Calculated properties

- amorphous phase of Ta40W35Si25, without spin: DFT-r2SCAN (remark: not checked against measurements; a learned potential made the glass; rough, from one cell) bulk modulus 240 GPa
- amorphous Pd78Cu6Si16, without spin: DFT-r2SCAN (remark: not checked against measurements; a learned potential made the glass; rough, from one cell) bulk modulus 170 GPa
- hexagonal VN in P-6m2, #187: DFT-r2SCAN bulk modulus (uniform strain with no internal relaxation) 360 GPa